First-principles data

At the PET-MAD-S 1.6 (machine-learned potential) level, Ca<sub>3</sub>STe<sub>2</sub> (I4/mmm, #139) shows a lowest zone-center optical phonon frequency (negative if imaginary) of 55.33 cm^-1. At the r2SCAN+D3(BJ) level, aluminium monoselenide (R3m, #160) shows a cell length a of 3.740 Å, a length of lattice vector c of 24.63 Å, a ρ of 3.539 g/cm^3, an average nearest-neighbor distance of 2.442 Å and a d<sub>min</sub>(Al–any atom) of 2.442 Å.